Calculated properties

* Y2Mo2Ge2C, film with its surfaces parallel to the (100) planes, roughly 9 angstroms thick, using the ordered phase's crystallographic axes, outermost molybdenum atoms replaced by chromium: HSE06 (remark: doubtful) vacuum work function 3.36 eV
* cerium(IV) silicate(110) slab (space group I41/amd), 4.9 Å thin film: GGA-PBEsol E_vac − E_CBM 5.79 eV
* YAuSi (space group Pnma): HSE06 (remark: doubtful: it includes the strain energy of another functional's geometry) formation energy per atom -0.88 eV atom⁻¹
* YCu3P2(001) slab (space group C2/m), 19.0 Å thin film: r²SCAN (remark: doubtful: it includes the strain energy of another functional's geometry) E_surf 1.00 J m-2
* MgAg8In2(100) slab (space group C2/m), 7.2 Å thin film: LDA (remark: doubtful: it includes the strain energy of another functional's geometry) E_surf 1.09 J m-2
* La5Zn3 (space group P4/mmm), neutral interstitial Zn, 32-atom host supercell: GGA-PBEsol average DOS within approximately ±0.4 eV of the Fermi level 0.989 states/eV per atom
* Zr4O4TeS3 (space group I4mm): MACE-MPA-0+D3(BJ) (machine-learned potential) (remark: doubtful: the cell and its end members may not have kept one structure) ΔH_mix relative to ZrOTe (P4/nmm) and ZrOS (P4/nmm) 78.41 meV per atom
* YCoIn5 (space group P4/mmm), neutral Co vacancy, 28-atom cell, from the pure elements: GGA-PBEsol formation energy 0.67 eV
* MoVC2, film with its surfaces parallel to the (10-10) planes, thickness ≈ 10 Å: HISS average DOS within approximately ±0.2 eV of the Fermi level 0.390 states/eV per atom
* Co2AgCu2Al5 (space group Cm): PET-OMat-S (machine-learned potential) (remark: without LO-TO splitting) highest phonon wavenumber at q = 0 (without LO–TO splitting) 371 cm-1
* HfTaS2Se2 (space group Cm), isolated sheet, 1-layer-thick film: rev-vdW-DF2 (remark: doubtful) vacuum work function 5.48 eV
* TmCo2B2C (space group I4/mmm): r²SCAN average DOS within approximately ±0.2 eV of the Fermi level 0.960 states/eV per atom, spin polarisation near the Fermi level -78.49 %, maximum spin magnetic moment on a single atom 1.682 Bohr magnetons
* Cs2PdS2 (space group Immm), (010) surface, 14.7 Å film: r2SCAN+SOC E_surf 0.48 J m-2
* Ca3MnGa3Ge2 (space group P-62m), (10-10) surface, 18.1 Å film: GGA-PBEsol magnetic moment 0.37 μ_B/atom
* monocalcium aluminate (space group P21/m), Sc incorporated on the Ca sublattice, sublattice concentration 1/4: r²SCAN substitution energy E_sub 1.64 eV
* Nb2PtGa3 (space group P63/mmc): HSE06 average DOS within approximately ±0.4 eV of the Fermi level 0.291 states/eV per atom